Relaxed structures from a DFT study of atomic N adsorbed on Ru(0001) precovered with 5.9 Cl per nm²

They can include metastable forms and reference structures, such as a clean host or a free molecule. Learned potentials proposed many of the starting structures, and made any amorphous part.

A slab (Cl6NRu64), relaxed in rev-vdW-DF2 with the first 32 atoms held:
71
Lattice="10.8425 0 0 -5.4212 9.3898 0 0 0 22.5" pbc="T T F"
Ru 0 1.565 6
Ru 2.711 1.565 6
Ru 5.421 1.565 6
Ru 8.132 1.565 6
Ru -1.355 3.912 6
Ru 1.355 3.912 6
Ru 4.066 3.912 6
Ru 6.777 3.912 6
Ru -2.711 6.26 6
Ru 0 6.26 6
Ru 2.711 6.26 6
Ru 5.421 6.26 6
Ru -4.066 8.607 6
Ru -1.355 8.607 6
Ru 1.355 8.607 6
Ru 4.066 8.607 6
Ru 1.355 0.783 8.138
Ru 4.066 0.783 8.138
Ru 6.777 0.783 8.138
Ru 9.487 0.783 8.138
Ru 0 3.13 8.138
Ru 2.711 3.13 8.138
Ru 5.421 3.13 8.138
Ru 8.132 3.13 8.138
Ru -1.355 5.477 8.138
Ru 1.355 5.477 8.138
Ru 4.066 5.477 8.138
Ru 6.777 5.477 8.138
Ru -2.711 7.825 8.138
Ru 0 7.825 8.138
Ru 2.711 7.825 8.138
Ru 5.421 7.825 8.138
Ru 2.722 1.568 10.249
Ru 0.001 1.561 10.276
Ru 5.421 1.56 10.263
Ru 8.141 1.55 10.28
Ru -1.346 3.918 10.269
Ru 1.367 3.916 10.282
Ru 4.063 3.906 10.271
Ru 6.786 3.912 10.272
Ru 0.005 6.248 10.267
Ru -2.706 6.258 10.261
Ru 2.713 6.263 10.288
Ru 5.418 6.26 10.272
Ru -4.076 8.608 10.284
Ru -1.348 8.609 10.276
Ru 1.371 8.608 10.286
Ru 4.07 8.606 10.271
Ru 1.412 0.808 12.314
Ru 4.039 0.796 12.318
Ru 6.718 0.828 12.334
Ru -0.009 3.137 12.313
Ru 2.712 3.113 12.33
Ru 5.436 3.09 12.308
Ru 8.168 3.136 12.314
Ru 4.083 5.423 12.331
Ru -1.385 5.512 12.332
Ru 1.362 5.495 12.335
Ru 6.739 5.488 12.329
Ru -2.709 7.787 12.328
Ru 0.031 7.819 12.312
Ru 9.5 0.862 12.395
Ru 2.667 7.799 12.396
Ru 5.487 7.792 12.382
N 4.122 8.615 13.389
Cl 2.648 1.578 14.281
Cl -1.239 2.512 14.31
Cl 1.354 6.958 14.304
Cl 6.166 1.97 14.387
Cl 5.346 5.601 14.374
Cl -2.03 6.666 14.384

A slab (Cl6NRu64), relaxed in rev-vdW-DF2 with the first 32 atoms held:
71
Lattice="10.8425 0 0 -5.4212 9.3898 0 0 0 22.5" pbc="T T F"
Ru 0 1.565 6
Ru 2.711 1.565 6
Ru 5.421 1.565 6
Ru 8.132 1.565 6
Ru -1.355 3.912 6
Ru 1.355 3.912 6
Ru 4.066 3.912 6
Ru 6.777 3.912 6
Ru -2.711 6.26 6
Ru 0 6.26 6
Ru 2.711 6.26 6
Ru 5.421 6.26 6
Ru -4.066 8.607 6
Ru -1.355 8.607 6
Ru 1.355 8.607 6
Ru 4.066 8.607 6
Ru 1.355 0.783 8.138
Ru 4.066 0.783 8.138
Ru 6.777 0.783 8.138
Ru 9.487 0.783 8.138
Ru 0 3.13 8.138
Ru 2.711 3.13 8.138
Ru 5.421 3.13 8.138
Ru 8.132 3.13 8.138
Ru -1.355 5.477 8.138
Ru 1.355 5.477 8.138
Ru 4.066 5.477 8.138
Ru 6.777 5.477 8.138
Ru -2.711 7.825 8.138
Ru 0 7.825 8.138
Ru 2.711 7.825 8.138
Ru 5.421 7.825 8.138
Ru 0.004 1.55 10.285
Ru 2.713 1.563 10.271
Ru 5.414 1.569 10.286
Ru 8.14 1.565 10.277
Ru -1.366 3.912 10.258
Ru 1.375 3.899 10.273
Ru 4.067 3.903 10.283
Ru 6.787 3.91 10.263
Ru 5.421 6.247 10.272
Ru -2.703 6.253 10.257
Ru 0.003 6.261 10.26
Ru 2.718 6.257 10.266
Ru -4.047 8.626 10.288
Ru -1.352 8.608 10.281
Ru 1.362 8.601 10.267
Ru 4.06 8.611 10.276
Ru 6.776 0.755 12.312
Ru 9.505 0.784 12.338
Ru 8.101 3.132 12.332
Ru -0.041 3.169 12.3
Ru 5.484 3.176 12.339
Ru -1.334 5.471 12.308
Ru 1.346 5.453 12.319
Ru 4.03 5.483 12.349
Ru 6.8 5.496 12.31
Ru -2.715 7.759 12.324
Ru -0.002 7.836 12.32
Ru 2.724 7.785 12.333
Ru 5.439 7.82 12.297
Ru 4.122 0.744 12.404
Ru 1.285 0.773 12.43
Ru 2.724 3.201 12.375
N 2.736 1.638 13.402
Cl -0.059 4.721 14.265
Cl -3.823 6.923 14.307
Cl 0.083 9.227 14.303
Cl -0.2 0.662 14.431
Cl 6.817 3.096 14.39
Cl 3.457 6.716 14.382

A slab (Cl6NRu64), relaxed in rev-vdW-DF2 with the first 32 atoms held:
71
Lattice="10.8425 0 0 -5.4212 9.3898 0 0 0 22.5" pbc="T T F"
Ru 0 1.565 6
Ru 2.711 1.565 6
Ru 5.421 1.565 6
Ru 8.132 1.565 6
Ru -1.355 3.912 6
Ru 1.355 3.912 6
Ru 4.066 3.912 6
Ru 6.777 3.912 6
Ru -2.711 6.26 6
Ru 0 6.26 6
Ru 2.711 6.26 6
Ru 5.421 6.26 6
Ru -4.066 8.607 6
Ru -1.355 8.607 6
Ru 1.355 8.607 6
Ru 4.066 8.607 6
Ru 1.355 0.783 8.138
Ru 4.066 0.783 8.138
Ru 6.777 0.783 8.138
Ru 9.487 0.783 8.138
Ru 0 3.13 8.138
Ru 2.711 3.13 8.138
Ru 5.421 3.13 8.138
Ru 8.132 3.13 8.138
Ru -1.355 5.477 8.138
Ru 1.355 5.477 8.138
Ru 4.066 5.477 8.138
Ru 6.777 5.477 8.138
Ru -2.711 7.825 8.138
Ru 0 7.825 8.138
Ru 2.711 7.825 8.138
Ru 5.421 7.825 8.138
Ru 0.004 1.55 10.285
Ru 2.713 1.563 10.272
Ru 5.414 1.569 10.286
Ru 8.14 1.565 10.277
Ru -1.366 3.912 10.258
Ru 1.375 3.899 10.273
Ru 4.067 3.903 10.283
Ru 6.787 3.909 10.263
Ru 5.421 6.247 10.272
Ru -2.703 6.253 10.257
Ru 0.003 6.261 10.26
Ru 2.718 6.257 10.266
Ru -4.047 8.626 10.289
Ru -1.352 8.608 10.282
Ru 1.363 8.601 10.268
Ru 4.06 8.611 10.276
Ru 6.777 0.755 12.312
Ru 9.505 0.784 12.339
Ru 8.101 3.132 12.332
Ru -0.04 3.168 12.3
Ru 5.484 3.176 12.339
Ru -1.334 5.471 12.308
Ru 1.347 5.452 12.319
Ru 4.03 5.483 12.349
Ru 6.8 5.496 12.31
Ru -2.715 7.758 12.324
Ru -0.001 7.836 12.32
Ru 2.724 7.785 12.333
Ru 5.439 7.82 12.296
Ru 4.122 0.743 12.405
Ru 1.284 0.773 12.429
Ru 2.724 3.2 12.375
N 2.736 1.638 13.402
Cl -0.059 4.719 14.265
Cl -3.817 6.918 14.309
Cl 0.081 9.225 14.304
Cl -0.201 0.652 14.431
Cl 6.817 3.091 14.39
Cl 3.457 6.713 14.382

A slab (Cl6NRu64), relaxed in rev-vdW-DF2 with the first 32 atoms held:
71
Lattice="10.8425 0 0 -5.4212 9.3898 0 0 0 22.5" pbc="T T F"
Ru 0 1.565 6
Ru 2.711 1.565 6
Ru 5.421 1.565 6
Ru 8.132 1.565 6
Ru -1.355 3.912 6
Ru 1.355 3.912 6
Ru 4.066 3.912 6
Ru 6.777 3.912 6
Ru -2.711 6.26 6
Ru 0 6.26 6
Ru 2.711 6.26 6
Ru 5.421 6.26 6
Ru -4.066 8.607 6
Ru -1.355 8.607 6
Ru 1.355 8.607 6
Ru 4.066 8.607 6
Ru 1.355 0.783 8.138
Ru 4.066 0.783 8.138
Ru 6.777 0.783 8.138
Ru 9.487 0.783 8.138
Ru 0 3.13 8.138
Ru 2.711 3.13 8.138
Ru 5.421 3.13 8.138
Ru 8.132 3.13 8.138
Ru -1.355 5.477 8.138
Ru 1.355 5.477 8.138
Ru 4.066 5.477 8.138
Ru 6.777 5.477 8.138
Ru -2.711 7.825 8.138
Ru 0 7.825 8.138
Ru 2.711 7.825 8.138
Ru 5.421 7.825 8.138
Ru 8.139 1.548 10.285
Ru -0.001 1.563 10.279
Ru 2.717 1.567 10.26
Ru 5.42 1.569 10.263
Ru -1.349 3.915 10.271
Ru 1.353 3.909 10.261
Ru 4.078 3.9 10.257
Ru 6.778 3.908 10.276
Ru -2.708 6.245 10.276
Ru 0.004 6.262 10.264
Ru 2.717 6.273 10.274
Ru 5.432 6.265 10.286
Ru -4.087 8.612 10.293
Ru -1.338 8.608 10.272
Ru 1.365 8.609 10.284
Ru 4.072 8.606 10.274
Ru 1.414 0.815 12.326
Ru 4.036 0.787 12.313
Ru 6.708 0.814 12.339
Ru -0.007 3.122 12.324
Ru 2.709 3.149 12.306
Ru 5.434 3.103 12.331
Ru 8.16 3.138 12.315
Ru 4.054 5.418 12.304
Ru -1.324 5.508 12.33
Ru 1.382 5.475 12.32
Ru 6.764 5.486 12.335
Ru -2.711 7.834 12.296
Ru 0.016 7.787 12.347
Ru 9.496 0.847 12.403
Ru 2.642 7.798 12.373
Ru 5.467 7.768 12.43
N 3.991 8.588 13.401
Cl 2.69 0.311 14.318
Cl -1.256 2.501 14.307
Cl 2.715 4.641 14.264
Cl 6.108 2.013 14.388
Cl 6.317 6.54 14.428
Cl -0.807 6.704 14.377
